Crystal	Space group	Case	Method	Remark	Result
otherwise H-covered Si(110)	-	band of the antisymmetric Si-H stretch of SiH3 bonded to Ge (one mode per cell) at the reacting site before the step SiH3* → SiH* + H2(g) (at two bonded surface atoms (Ge-SiH3 and Ge-H)), 1.3 nm² cell	DFT-PBEsol	not checked against measurements	integrated IR absorption intensity per cell, polarised along the surface normal 0.1 km/mol
the gas-phase reaction CrO2(OH)2 → CrO2(OH) + OH	-	-	ωB97M-V//PBE0-D3(BJ)	not checked against measurements; unsure, as CCSD(T) disagrees	bond dissociation enthalpy (BDE) at 298 K 312.0 kJ/mol; reaction Gibbs free energy at 298 K and 1 bar 260 kJ/mol; reaction Gibbs free energy at 500 K and 1 bar 225 kJ/mol; reaction Gibbs free energy at 700 K and 1 bar 192 kJ/mol
O dangling bond (backed by one Si) with added H near the interface of SiO2 on Si(110)	-	5.8 Å deep in a-SiO₂, measured from interface 1	DFT-r2SCAN	one site in one model; a lower structure may be missing; the same calculation in HSE06 missed its lab check	binding energy (positive if bound) relative to interstitial H 5.2 Å into the amorphous SiO2 (Fermi level at the VBM of Si) 3.43 eV; binding energy (positive if bound) relative to interstitial H 5.2 Å into the amorphous SiO2 (Fermi level at mid-gap of Si) 3.43 eV; binding energy (positive if bound) relative to interstitial H 5.2 Å into the amorphous SiO2 (Fermi level at the CBM of Si) 3.43 eV
N vacancy near the interface of Si₃N₄ on the polar faces of GaN	-	5.5 Å into amorphous Si₃N₄ from interface 1 (Ga face, (0001), of GaN), site bonded to 3 Si, E_F at the GaN VBM, relative to N₂ molecules	HISS	one site in one model; not checked against measurements	formation energy (q = +1) -0.26 eV
TiO₂ (anatase, 8 f.u. cell, 2 Sn in place of Ti)	-	space group C2/m, single quasi-random configuration, relaxed stress-free cell, referred to ideal anatase axes with a ≤ b	PBEsol on r2SCAN+rVV10 geometries	this method missed its lab check	ε_∞ along a 6.00; ε_∞ (E ∥ b) 5.83; c-axis electronic dielectric constant 5.62
amorphous Ga₂O₃ (a-Ga₂O₃)	-	Ga atom (bonded to 4 O at 1.83 to 1.86 Å), sample 3, generated by quenching, no defect introduced	r2SCAN with semicore states	such values missed their lab check; a learned potential made the glass	NQCC C_Q for Ga-71 30.8 MHz
protolytic elimination of H₂ from AlH(CH₃)₂ + H₂O₂ to form Al(CH₃)₂(OOH) in the gas phase	-	-	ωB97X-D3(BJ)	-	change in entropy from reactants to products at 298 K and 1 bar -48.8 J/(mol K); ΔZPE_rxn -12.3 kJ/mol
2H-WS₂:P (P63/mmc, [P] = 3.7×10²⁰ cm⁻³, 1% of S sites)	-	neutral dopants periodically arranged in the layered bulk, cell fixed to the undoped r2SCAN+rVV10 one, spin-orbit interaction omitted	LAK on r2SCAN+rVV10 geometries	not checked against measurements	shift of the valence band maximum on doping, referenced to the host atomic cores 0.055 eV; spectral weight P_Km(k) of the valence band edge state 97 %; percentage contribution of phosphorus to the valence band maximum (VBM) 1.8 %; CBM shift upon doping, with host-core alignment 0.016 eV; retained spectral weight at the conduction band minimum (CBM) 99 %; P contribution to the conduction band minimum 0.1 %
CH₂CHCH₂O* → CH₂CHCHO* + H* on Cu(111)	-	-	RPBE//rev-vdW-DF2	-	activation energy from the adsorbed reactant 0.99 eV
reaction Ni(CH3C(CH2)CH3)Cl* → NiCl* + CH3C(CH2)CH3* on Al/Ni-terminated NiAl(110)	-	-	RPBE//rev-vdW-DF2	this method puts whole depositions too far uphill	Δ_rE for separately adsorbed species 0.68 eV
the gas-phase dissociative electron attachment e⁻ + AlMe3(C2H4) → AlMe2(C2H4)⁻ + CH3	-	-	CCSD(T)//ωB97X-D3(BJ)	not checked against measurements	reaction threshold energy from thermochemistry at 0 K 1.37 eV
gaseous tetramethoxozirconium (Zr(OMe)4)	-	Zr atom (bonded to 4 O), isolated molecule	r2SCAN+rVV10	-	r(Zr-O) 1.93 Å
oxygen vacancy in amorphous mixed In–Ga oxide, metal ratio In:Ga = 3:1	-	Δμ = 0 relative to ½O₂, E_F = CBM, sample 3 with 180 atoms	DFT-r2SCAN	a learned potential made the glass; not checked against measurements	formation energy of the energetically most favourable site, charge +2 1.58 eV; formation energy of the energetically most favourable site, charge 0 2.94 eV
alpha-germanium	-	point defect Naᵢ, net charge +1 e	PBEsol (partly with r2SCAN force constants) + T-matrix	not checked against measurements; the host's gap nearly or wholly closes in this functional	resonance frequency for phonon scattering 3.3 THz
aluminium nitride	P6₃mc, No. 186	substitutional Si solute on the N site at the (0001) growth fault (I1), net charge -1 e	DFT-r2SCAN	not checked against measurements	dopant segregation energy at the site closest to the fault plane, taken from the side of the polar fault with the lower dopant energy, negative values meaning segregation is favored -0.232 eV
cobalt metal	P6₃/mmc, No. 194	randomly distributed substitutional Si on Co sites, 12.0 per 100 host sites, ferromagnetic initial configuration, static lattice, directionally averaged	LDA + Kubo-Greenwood on PBEsol geometries	not checked against measurements	ρ_0↑ (↑ = spin parallel to the starting moments) 61 micro-ohm cm; spin-down residual resistivity (spin antiparallel to the initial moments) 200 micro-ohm cm
amorphous mixed oxide of indium, gallium and zinc in the atomic proportions 1:1:2	-	O atom (bonded to 2 In, 1 Ga and 1 Zn; to 2 In and 1 Ga without the defect; 2.84 Å from the defect) at an O vacancy holding two H (charge 0; as two H on metals; the missing O was bonded to 2 In and 2 Zn; nearest metals Zn at 1.8 Å, In at 2.2 Å, In at 2.4 Å, Zn at 3.0 Å and Ga at 3.4 Å)	LAK on r2SCAN geometries	such values missed their lab check; a learned potential made the glass	C_Q(¹⁷O) -1.74 MHz
HfAl	Cmcm	interstitial Hf, in an open site, not as a dumbbell, lowest such form found	PBEsol + dilute-defect thermodynamics with r2SCAN vibrations	not checked against measurements	log10 of the equilibrium defect site fraction (per lattice site) at 400 °C, on-stoichiometry -27.8; base-10 logarithm of the equilibrium number of defects per lattice site at 400 °C in off-stoichiometric material with 0.2 at.% excess aluminum -30.7; base-10 logarithm of the equilibrium number of defects per lattice site at 400 °C in off-stoichiometric material with 0.2 at.% excess hafnium -25.0
H₂* + I* → HI* + H* on Mo(111)	-	-	rev-vdW-DF2	not checked against measurements	Δ_rE for separately adsorbed species 1.52 eV
isolated neutral Ne–In atom pair	-	in the lowest electronic state located	scalar-relativistic r2SCAN	-	highest occupied molecular orbital (HOMO) energy at r = 1.1 Å -3.33 eV; highest occupied molecular orbital (HOMO) energy at r = 1.2 Å -3.07 eV; highest occupied molecular orbital (HOMO) energy at r = 1.3 Å -2.95 eV; highest occupied molecular orbital (HOMO) energy at r = 1.4 Å -2.88 eV; highest occupied molecular orbital (HOMO) energy at r = 1.5 Å -2.85 eV; highest occupied molecular orbital (HOMO) energy at r = 1.6 Å -2.84 eV
β-Si₃N₄(0001) termination carrying 6.0 OH + 6.0 NH per nm²	-	adsorbed product of the step O-H* + Hf(NMe2)4 → O-Hf(NMe2)3* + HNMe2, adsorbate coverage of 0.67 per nm²	r2SCAN on r2SCAN+rVV10 geometries	the surface is metastable, as it has a lower form; the product may have lower forms	adsorbate-induced vacuum level shift relative to the adsorbate-free surface -0.65 eV
bulk ZnO (P63mc) in which bromine occupies 2.78% of the oxygen positions (impurity density 1.2×10²¹ cm⁻³)	-	periodically repeated neutral dopants, lattice constants fixed at the undoped r2SCAN values, no SOC	HSE06 on r2SCAN geometries	not checked against measurements	impurity scattering potential for electrons (rms matrix element times cell volume) at q = 0.60 Å⁻¹ and 1.05 eV from the conduction band edge 68 eV Å³
anatase TiO₂(101) without adsorbates	-	etch step *OH + *OH → *O + H2O(g) (H2O forming from OH and a neighbouring OH; once the site has reacted with 2 HF), 1.16 nm² supercell	RPBE//r2SCAN+rVV10	not checked against measurements; other bonds change too; the initial surface may have a lower form	ΔE of reaction to fully separated products, at the best site located 0.36 eV
monoclinic HfO2	P21/c	Co on Hf's site, charge -1, spin 2, about C1 symmetry, nucleus: O with 1 Co at 1.92 Å and 2 Hf at 2.04 to 2.12 Å, 1.92 Å from the atom with the most spin	r2SCAN on HSE06 geometries	in a test radical the isotropic part was over 25% off the all-electron value	isotropic hyperfine parameter a for ¹⁷O -21.6 MHz; ¹⁷O anisotropic hfi parameter (A∥ − a)/2 -4.48 MHz
gaseous HfCpH2⁻	-	singlet, anion of: (cyclopentadienyl)dihydridohafnium	ωB97X-D3(BJ)	a ground state's spin is unsure	zero-point vibrational energy 2.485 eV
first intermediate along the reaction coordinate for breaking the Si-N bond of Si(NHSiH₃)₂(NH₂)-NH₂ (a cluster representing silicon nitride) with HF₂⁻ in aqueous medium	-	3 further explicit waters, etchant at 1 mol/L, associative path; at this point: adduct	B3LYP-D4/C-PCM	-	distance between the central Si and the leaving N 1.748 Å; internuclear separation R(Si–F) of the new bond 1.741 Å; bond angle between the newly attached and departing groups 92 degrees
layered hexagonal (held flat) Al0.75Sc0.25N with Ge on 6.25% of the cation sites and compensating vacancies on 2.08% of the cation sites	-	stress-free, one quasi-random Al32Sc12Ge3N48 cell	HSE06 on r2SCAN+rVV10 geometries	this method missed its lab check	theoretical bandgap (counting any defect levels) 3.3 eV
alpha-cristobalite SiO₂(101) with 4.9 surface Si-H sites/nm²	-	reaction Si-H* + SiMe3(NMe2) → Si-SiMe3* + HNMe2 (SiMe3(NMe2) = (dimethylamino)trimethylsilane), surface cell area 1.63 nm²	ωB97M-V//r2SCAN+rVV10	not checked against measurements	ΔE, separated reactants → adsorbed products 0.34 eV; energy of the separated products relative to the separated reactants 0.54 eV; gaseous product desorption energy 0.20 eV
gas-phase CH₄ activation by Co(CO)₂(NO) through oxidative addition to yield CoH(CH₃)(CO)₂(NO)	-	-	transition-state theory with Eckart tunneling on PBE0-D3(BJ)//ωB97X-D3(BJ)	the same calculation in ωB97M-V missed its lab check on rates; spin-contaminated; may be far slower at low pressure	log10 of the bimolecular rate constant in cm³/(molecule·s) at 100 °C (high-pressure limit) -31.1; log10 of the bimolecular rate constant in cm³/(molecule·s) at 200 °C (high-pressure limit) -27.3; log10 of the bimolecular rate constant in cm³/(molecule·s) at 300 °C (high-pressure limit) -24.8; log10 of the bimolecular rate constant in cm³/(molecule·s) at 400 °C (high-pressure limit) -23.0
gas-phase dissociation Mo(NtBu)⁺ → Mo + NtBu⁺ (rearranged)	-	-	ωB97M-V//ωB97X-D3(BJ)	not checked against measurements; unsure, as CCSD(T) disagrees	0 K dissociation energy 3.34 eV
gas-phase dissociative ionization e⁻ + SbEt2 → SbEt⁺ + C2H5 + 2 e⁻	-	-	ωB97M-V//ωB97X-D3(BJ)	not checked against measurements	reaction threshold energy from thermochemistry at 0 K 9.88 eV
the aqueous oxidation of the Si-Si bond of Si(SiH3)F2-SiH3 (a cluster model of silicon) by HO2⁻	-	3 further explicit waters, etchant at 1 mol/L, multistep oxidation	LC-ωPBE-D3(BJ)/SMD//B3LYP-D4	this method missed its lab check; no saddle was found, so a constrained structure stands in for it	Gibbs free energy of the first transition state (Si-O bond formation) relative to the separated reactants at 25 °C 22.8 kJ/mol